At the BEEF-vdW on rev-vdW-DF2 geometries level, an ordered monolayer of the carboxylic acid C13H23F3O2 (R-COOH → RCOO* + H*, R = 12,12,12-trifluorododecyl, H* on a surface anion) on bare (10$\bar{1}$0)-oriented AlN surface (2.59 molecules per nm², 2 per cell) (remark: this kind of calculation missed its lab check; such changes were mostly too negative) shows a surface-dipole contribution to the work function change on coating (vacuum-level step, no band bending) of -0.99 eV.

At the HSE06-D3(BJ)//r2SCAN+rVV10 level, the ligand transfer F* + CCl4 → Cl* + CFCl3, which hands Cl to a top In atom (originally bonded to 6 F) on InF$_3$(01$\bar{1}$2) slab (1.17 nm² cell) (remark: r2SCAN+rVV10 missed its lab check on barriers; includes a rearrangement after desorption; the saddle may be that of another motion) shows an overall barrier including desorption (largest rise from any state to a later one) of 1.22 eV.

At the r2SCAN level, V_O–N complex near the a-ZrO$_2$/a-Al$_2$O$_3$ interface (0.1 Å into the amorphous Al2O3 from interface 1) (remark: one site in one model; includes a wider rearrangement of the stack; a lower structure may be missing; not checked against measurements) shows a passivation energy with respect to molecular N$_2$ for E$_F$ at midgap of amorphous ZrO$_2$ (exothermic < 0) of 0.60 eV and a DFT reaction energy of NH$_3$ passivation with 3/2 H$_2$ by-product, E$_F$ at mid-gap in amorphous ZrO$_2$ (negative values exothermic) of 1.59 eV.

At the RPBE//rev-vdW-DF2 level, the dissociation of adsorbed BCl$_3$ into adsorbed BCl$_2$ and Cl on Rh(100) (remark: the top lies below the separated reactants or products) shows a transition-state energy relative to the adsorbed reactant of -0.03 eV and an E$_{TS}$ − E(gas-phase reactant) of -0.30 eV.

At the r2SCAN molecular dynamics level, the recoil ejection of HfF4 from the surface of fluorinated monoclinic HfO2(001), with 7.6 bridging F per nm², then modified (O replaced by 2 F: 0.9 per nm²) (kick along the outward normal to the group HfF4 as a whole with ligands that it shared with its neighbours, which has 3 Hf-O and 3 F-Hf bonds to the surface and whose Hf lies 1.70 Å below the highest atom, 1.06 nm² cell at 0 K, one trajectory after a recoil of 12.74 eV) (remark: may be off, as the trajectory didn't conserve energy well) shows a normal component of the HfF$_4$ kinetic energy after 193.33 fs of 2.00 eV and a normal component of the HfF$_4$ kinetic energy after 234.68 fs of 1.90 eV.

According to r2SCAN, an O atom (bonded to 1 In and 2 Ga; 2.82 Å from the defect) at an O vacancy holding one H (charge +1; as H on metal; the missing O was bonded to 2 In and 1 Ga; nearest metals Ga at 1.7 Å, In at 2.1 Å, In at 2.3 Å, Ga at 3.4 Å and Ga at 3.5 Å) in amorphous In-Ga-O with In:Ga = 1:2 (remark: not checked against measurements; a learned potential made the glass; without the cell's charged background, about 0.2 eV higher per unit of positive charge; with the core hole its sign may differ) has an initial-state oxygen 1s core-electron binding energy minus its mean value in the film without defects of 0.19 eV and an initial-state O 1s core-level shift (CLS) from the same atom's binding energy in the pristine structure of 0.41 eV.

At the DD-r2SCAN level, W$_{Al}$ in sapphire (aluminum(III) oxide) (net spin 0 μB at charge +3 and 1 μB at charge +2) (remark: a lower state was found; such values missed their lab check) shows a PL band width W(0 K) for hole capture by the +2 state of 0.75 eV.

At the RPBE + transition-state theory with a kT/h prefactor level, a regular Si-O bond near the interface of HfO$_2$ on Si(001) (0.4 Å into the Si from interface 1, the upper (001) face of Si against HfO2, total charge 0, reaction: among the atoms of Si-O + HF, a step that breaks Si-O, Hf-O, O-Hf, O-H, Hf-F, Hf-O, O-Hf, Hf-O and Hf-F and forms Si-F, O-H, O-Hf, O-Hf, Hf-O, Hf-O and O-Hf) (remark: one path at one site in one model; a more direct path may be much lower; may include a change elsewhere in the stack; not checked against measurements) shows a log10 of the ZPE-corrected forward rate constant in s⁻¹ at 125 °C of -13.6 and a log10 of the ZPE-corrected forward rate constant in s⁻¹ at 400 °C of -2.5.

According to harmonic transition-state theory on r2SCAN+rVV10//rev-vdW-DF2, *CH$_3$Cl → *CH$_3$ + *Cl on NiAl(100) (Al-terminated) (remark: the same calculation in rev-vdW-DF2 missed its lab check on barriers) has a log10(k$_1$/s⁻¹), forward step, T = 200 °C of 12.8, a log10(k$_1$/s⁻¹), forward step, T = 300 °C of 12.9, a log10(k$_1$/s⁻¹), forward step, T = 400 °C of 13.0, a 300 °C reverse rate constant per site at unit coverages, log10(k/s⁻¹) of -12.3 and a log10 of the reactive uptake coefficient per gas-surface collision at T = 300 °C of 0.0.

According to PBEsol ΔSCF on HSE06 geometries, a Hf atom (bonded to 6 O at 2.05 to 2.25 Å; 2.2 Å from the defect's centre; 4.1 Å into the monoclinic HfO2 from the interface) at an O vacancy (charge +1; spin moment 1 μB; 5.9 Å into the monoclinic HfO2 from the interface) in a stack of monoclinic-phase (001) HfO$_2$ on top of a-SiO$_2$ (remark: atoms' shifts narrowly missed their lab check; one small model of the interface; the frozen core made Hf's shifts 21% too large in test molecules) has a Hf 4f ΔBE, initial-state part (with defect minus without, same atom) of 0.15 eV.

At the RPBE//rev-vdW-DF2 level, the reaction Ir(C2H4)2(acac)* → Ir(C2H4)2* + acac* on Ir(111) precovered with 7.4 Si per nm² (1.61 nm² cell, acac: acetylacetonate) (remark: the clean surface's value is doubtful) shows a ΔE$_a$,app (covered − clean), with gas-phase reference states of -1.35 eV.

According to ωB97M-V/C-PCM//B3LYP-D4, the aqueous cleavage of the Ge-Ge bond of GeH2-Ge on an edge of a ten-atom cage cut from germanium and capped with H, as on a (100) face (a cluster model of germanium) by HF2⁻ (3 further explicit waters, etchant at 1 mol/L, direct path with no adduct) (remark: this method missed its lab check) has a Gibbs free energy of the reactant complex relative to the separated reactants at 25 °C of 40.9 kJ mol⁻¹, a G$_{rel}$ of the intermediate after bond scission and attachment of a new group to the center (25 °C, reference: separated reactants) of 131.4 kJ mol⁻¹, a G$_{rel}$ of the 2nd TS (H transfer, 25 °C, reference: reactants at infinite separation) of 139.9 kJ mol⁻¹ and a relative free energy of the product complex (PC) at 25 °C, with the sum of the isolated reactants set to zero of 62.4 kJ mol⁻¹.